First-principles data

PBEsol on HSE06 geometries run on non-crystalline HfO₂ layer over a non-crystalline SiO₂ underlayer, interstitial H (charge +1; 0.9 Å into the amorphous SiO2 from the interface; nearest its centre are H at 0.0 Å, O at 1.0 Å and O at 1.7 Å) in a stack (remark: atoms' shifts narrowly missed their lab check; one small model of the interface) finished: defect-induced O 1s core-level binding-energy shift without final-state effects, for an individual atom 1.0 Å from the defect centre = 2.14 eV, defect-induced O 1s core-level binding-energy shift without final-state effects, for an individual atom 1.7 Å from the defect centre = 0.87 eV, defect-induced Si 2p core-level binding-energy shift without final-state effects, for an individual atom 2.2 Å from the defect centre = 0.91 eV, defect-induced Si 2p core-level binding-energy shift without final-state effects, for an individual atom 2.6 Å from the defect centre = 0.37 eV, defect-induced O 1s core-level binding-energy shift without final-state effects, for an individual atom 2.8 Å from the defect centre = 0.26 eV, change in O 1s binding energy on introducing the defect (initial-state model, single atom, lower in value of 2 kinds of site 2.9 Å from the defect centre) = 0.31 eV
PBEsol on HSE06 geometries run on Al₂O₃ layer on the (001) surface of germanium, O vacancy (charge 0; 3.5 Å into the amorphous Al2O3 from the interface; nearest its centre are Al at 1.5 Å, Al at 1.7 Å and Al at 2.3 Å) in a stack (remark: atoms' shifts narrowly missed their lab check; one small model of the interface) finished: defect-induced O 1s core-level binding-energy shift without final-state effects, for an individual atom 2.7 Å from the defect centre = 0.09 eV, mean initial-state O 1s core-electron binding energy shift (ΔCEBE) induced by the defect on 2 atoms lying 2.8 Å from its centre = 0.05 eV, defect-induced O 1s core-level binding-energy shift without final-state effects, for an individual atom 2.9 Å from the defect centre = -0.61 eV, defect-induced Al 2p core-level binding-energy shift without final-state effects, for an individual atom 3.0 Å from the defect centre = 0.24 eV, defect-induced O 1s core-level binding-energy shift without final-state effects, for an individual atom 3.1 Å from the defect centre = -0.13 eV, defect-induced O 1s core-level binding-energy shift without final-state effects, for an individual atom 3.2 Å from the defect centre = -0.07 eV
PBEsol on HSE06 geometries run on Si₂N₂O layer on the (001) surface of silicon, N vacancy (charge 0; spin moment 1 μB; 2.7 Å into the amorphous Si2N2O from the interface; nearest its centre are O at 0.7 Å, Si at 1.9 Å and Si at 2.1 Å) in a stack (remark: atoms' shifts narrowly missed their lab check; one small model of the interface; atoms move off their sites) finished: defect-induced O 1s core-level binding-energy shift without final-state effects, for an individual atom 3.2 Å from the defect centre = -0.01 eV, defect-induced N 1s core-level binding-energy shift without final-state effects, for an individual atom 3.4 Å from the defect centre = -0.07 eV, defect-induced Si 2p core-level binding-energy shift without final-state effects, for an individual atom 3.4 Å from the defect centre = 0.05 eV, defect-induced Si 2p core-level binding-energy shift without final-state effects, for an individual atom 3.5 Å from the defect centre = 0.00 eV
PBEsol on HSE06 geometries run on non-crystalline HfO₂ layer over a non-crystalline InGa₃Zn₂O₈ underlayer, O vacancy with added 2 F (charge 0; 1.4 Å into the amorphous HfO2 from the interface; nearest its centre are F at 0.8 Å, F at 1.6 Å and Hf at 1.9 Å) in a stack (remark: atoms' shifts narrowly missed their lab check; one small model of the interface; includes a wider rearrangement of the stack) finished: defect-induced O 1s core-level binding-energy shift without final-state effects, for an individual atom 3.6 Å from the defect centre = 0.15 eV, defect-induced O 1s core-level binding-energy shift without final-state effects, for an individual atom 3.9 Å from the defect centre = -0.02 eV, defect-induced O 1s core-level binding-energy shift without final-state effects, for an individual atom 4.0 Å from the defect centre = -0.06 eV, defect-induced Ga 2p core-level binding-energy shift without final-state effects, for an individual atom 4.3 Å from the defect centre = 0.00 eV, defect-induced O 1s core-level binding-energy shift without final-state effects, for an individual atom 4.4 Å from the defect centre = -0.03 eV, defect-induced O 1s core-level binding-energy shift without final-state effects, for an individual atom 4.6 Å from the defect centre = -0.05 eV
PBEsol on HSE06 geometries run on amorphous HfO2 on amorphous InGaZnO4, interstitial O (charge 0; 0.5 Å into the amorphous HfO2 from the interface; nearest its centre are O at 0.0 Å, O at 1.5 Å and Hf at 2.1 Å) in a stack (remark: atoms' shifts narrowly missed their lab check; one small model of the interface) finished: defect-induced O 1s core-level binding-energy shift without final-state effects, for an individual atom 2.8 Å from the defect centre = -0.16 eV, defect-induced O 1s core-level binding-energy shift without final-state effects, for an individual atom 2.9 Å from the defect centre = -0.04 eV, defect-induced Hf 4f core-level binding-energy shift without final-state effects, for an individual atom 3.0 Å from the defect centre = -0.07 eV, defect-induced O 1s core-level binding-energy shift without final-state effects, for an individual atom 3.0 Å from the defect centre = -0.04 eV, defect-induced Hf 4f core-level binding-energy shift without final-state effects, for an individual atom 3.1 Å from the defect centre = -0.06 eV, defect-induced O 1s core-level binding-energy shift without final-state effects, for an individual atom 3.1 Å from the defect centre = -0.05 eV
PBEsol on HSE06 geometries run on HfO₂ layer on the (001) surface of silicon, Si dangling bond (backed by two Si and one O) with P in place of the Si (charge 0; 0.4 Å into the Si from the interface; nearest its centre are P at 0.0 Å, O at 1.7 Å and Si at 2.3 Å) in a stack (remark: atoms' shifts narrowly missed their lab check; one small model of the interface) finished: mean initial-state O 1s core-electron binding energy shift (ΔCEBE) induced by the defect on 2 atoms lying 4.1 Å from its centre = -0.02 eV
PBEsol on HSE06 geometries run on non-crystalline Al₂O₃ layer over a non-crystalline In₃GaZn₂O₈ underlayer, O vacancy (charge 0; 0.6 Å into the amorphous In3GaZn2O8 from the interface; nearest its centre are Al at 1.6 Å, In at 1.8 Å and Ga at 2.4 Å) in a stack (remark: atoms' shifts narrowly missed their lab check; one small model of the interface) finished: defect-induced O 1s core-level binding-energy shift without final-state effects, for an individual atom 3.3 Å from the defect centre = -0.43 eV, defect-induced O 1s core-level binding-energy shift without final-state effects, for an individual atom 3.6 Å from the defect centre = -0.11 eV, defect-induced Zn 2p core-level binding-energy shift without final-state effects, for an individual atom 3.7 Å from the defect centre = 0.06 eV, defect-induced Zn 2p core-level binding-energy shift without final-state effects, for an individual atom 3.9 Å from the defect centre = -0.03 eV